DFT results

| compound | theory | remark | log10 of the forward rate constant in s⁻¹ (200 °C, per site at unit coverages) | log10 of the forward rate constant in s⁻¹ (300 °C, per site at unit coverages) | log10 of the forward rate constant in s⁻¹ (400 °C, per site at unit coverages) |
|---|---|---|---|---|---|
| Ti(NH₂)Br₂* + H* → Ti(NH₂)Br* + HBr* step on the (100) surface of TiN with mixed N/Ti termination | harmonic transition-state theory on r2SCAN+rVV10//rev-vdW-DF2 | the same calculation in rev-vdW-DF2 missed its lab check on barriers; the saddle is only one stage's, and another may be higher; freeing the products takes more than this barrier; DFT didn't follow the whole path; a reactant or product has no intact minimum | -11.0 | -6.8 | -3.9 |